DFT results

[B2GP-PLYP-D3(BJ)//ωB97X-D3(BJ)] e + SnCl(OH)3 → Cl + Sn(OH)3+ + 2e (dissociative ionization, gas phase) (remark: not checked against measurements): thermochemical threshold energy at 0 K = 11.73 eV
[ωB97M-V//ωB97X-D3(BJ)] gas-phase dissociative ionization e⁻ + AsCl2(OEt) → AsCl(OEt) + Cl⁺ + 2 e⁻ (remark: not checked against measurements): thermochemical threshold energy at 0 K = 16.39 eV
[PBE0-D3(BJ)//ωB97X-D3(BJ)] dissociative electron ionisation of isolated Sn(GeH3)Cl3 (products: SnCl3, GeH3⁺, 2 e⁻) (remark: not checked against measurements): thermochemical threshold energy at 0 K = 10.62 eV
[B2GP-PLYP-D3(BJ)//ωB97X-D3(BJ)] Zr⁺ + Cl + 2e⁻ channel of gas-phase ZrCl electron ionization (remark: not checked against measurements; a ground state's spin is unsure; an atom's spin-orbit lowering may be too small): thermochemical threshold energy at 0 K = 11.14 eV
[ωB97M-V//ωB97X-D3(BJ)] dissociation of an isolated ReI2 molecule into ReI and I⁻ upon capture of a free electron (remark: not checked against measurements; a ground state's spin is unsure): thermochemical threshold energy at 0 K = 0.43 eV
[CCSD(T)//ωB97X-D3(BJ)] gas-phase ion-pair dissociation e⁻ + SnF3(OH) → SnF2(OH)⁺ + F⁻ + e⁻ (remark: not checked against measurements): thermochemical threshold energy at 0 K = 10.75 eV
[ωB97M-V//ωB97X-D3(BJ)] gas-phase ion-pair formation e⁻ + AlMe2(SiMe3) → AlMe(SiMe3)⁺ + CH3⁻ + e⁻ (remark: not checked against measurements): thermochemical threshold energy at 0 K = 8.96 eV
[PBE0-D3(BJ)//ωB97X-D3(BJ)] F-loss channel forming PtO⁻ in DEA to gaseous PtOF (remark: not checked against measurements; a ground state's spin is unsure): thermochemical threshold energy at 0 K = 1.82 eV
[PBE0-D3(BJ)//ωB97X-D3(BJ)] the gas-phase dissociative electron attachment e⁻ + HfH2F2 → HfHF2⁻ + H (remark: not checked against measurements): thermochemical threshold energy at 0 K = 2.50 eV
[PBE0-D3(BJ)//ωB97X-D3(BJ)] the gas-phase dissociative electron attachment e⁻ + COBr → CBr + O⁻ (remark: not checked against measurements): thermochemical threshold energy at 0 K = 6.21 eV
[r2SCAN-D4//ωB97X-D3(BJ)] dissociation of an isolated TaI3 molecule into TaI2 and I⁻ upon capture of a free electron (remark: not checked against measurements; a ground state's spin is unsure): thermochemical threshold energy at 0 K = 0.42 eV
[r2SCAN-D4//ωB97X-D3(BJ)] gas-phase dissociative ionization e⁻ + AlBr3(SMe2) → AlBr3 + Me2S⁺ + 2 e⁻ (remark: not checked against measurements): thermochemical threshold energy at 0 K = 9.66 eV
[ωB97M-V//ωB97X-D3(BJ)] dissociative ionization of gaseous Fe(CO)3(PH3) to Fe(CO)2(PH3)⁺ + CO + 2e⁻ by electron impact (remark: not checked against measurements; far from the other functionals; a ground state's spin is unsure): thermochemical threshold energy at 0 K = 7.31 eV
[PBE0-D3(BJ)//ωB97X-D3(BJ)] gas-phase dissociative ionization e⁻ + HCOOMe → CH2OCHO⁺ + H + 2 e⁻, parent molecule: methyl formate: thermochemical threshold energy at 0 K = 12.05 eV
[CCSD(T)//ωB97X-D3(BJ)] the gas-phase dissociative ionization e⁻ + TaBr → Ta + Br⁺ + 2 e⁻ (remark: not checked against measurements; includes a large, rough spin-orbit shift; a ground state's spin is unsure; an atom's spin-orbit lowering may be too small): thermochemical threshold energy at 0 K = 15.24 eV
[PBE0-D3(BJ)//ωB97X-D3(BJ)] gas-phase ion-pair formation e⁻ + AsH2(OSiMe3) → AsH(OSiMe3)⁺ + H⁻ + e⁻ (remark: not checked against measurements): thermochemical threshold energy at 0 K = 9.90 eV